Crystal & Symmetry & Theory & Result \\
\hline
LaZn$_3$P$_3$ & P6$_3$/m, no. 176 & r²SCAN shifted to the HSE06 gap & refractive index at long wavelengths 3.23; electronic permittivity 10.4; refractive index at 589 nm 3.65; birefringence at long wavelengths 0.144; birefringence at 589 nm 0.473; onset of direct absorption at 1 per μm 1.56 eV \\
ordered Sr$_{0.5}$Ca$_{0.5}$Pd$_2$Ge & P$\bar{6}$m2, no. 187 & r2SCAN meta-GGA & reflectance (450 nm) 41 %; reflectance (550 nm) 45 %; reflectance (633 nm) 61 %; reflectance (650 nm) 65 % \\
Na$_2$NpI$_6$ & R$\bar{3}$, no. 148 & r²SCAN+rVV10 & net moment 0.00 μB per atom \\
C14H28N4O18S2V2 & P-1 & r²SCAN+rVV10 & volume 8.7 Å³ per atom \\
NbCo$_2$B$_4$ & Immm, no. 71 & r2SCAN meta-GGA & electrons per atom (filled shells, Nb 4d) 4.2; band centre from the Fermi level (filled shells, Nb 4d) -4.40 eV; electrons per atom (filled shells, Co 3d) 7.8; band centre from the Fermi level (filled shells, Co 3d) -2.19 eV; electrons per atom (filled shells, B 2p) 2.5; band centre from the Fermi level (filled shells, B 2p) -5.44 eV \\
RbVOBr$_4$ & C2, no. 5 & r²SCAN+rVV10 & electron mass (at 6° from c) 1.8 m_e; electron mass (along b) 12 m_e; electron mass (at 6° from the normal to the bc plane) 14 m_e \\
Ti$_3$NbZn$_2$ & P4/mmm, no. 123 & r2SCAN meta-GGA & mean Bader charge (Ti) 0.94 e; mean Bader charge (Nb) -0.72 e; mean Bader charge (Zn) -1.06 e \\
Ag2SeO4 & I-42m & HSE06 hybrid DFT & calculated least direct gap 2.65 eV; calculated band gap with spin-orbit coupling 1.73 eV \\